According to HISS, interstitial oxygen close to the interface of m-HfO2(001) with amorphous SiO2 (0.1 Å beyond interface 1 into m-HfO2, bonded neighbors 1 O at defect charge +2 and 2 Si at defect charge -2) (remark: one site in one model; includes a wider rearrangement of the stack; the defect moves or rebonds away from this site; not converged with the cell's size; its depth differs with its charge; the same calculation in HSE06 missed its lab check) has a (+2/-1) charge transition level above the VBM of monoclinic HfO2 of 2.51 eV.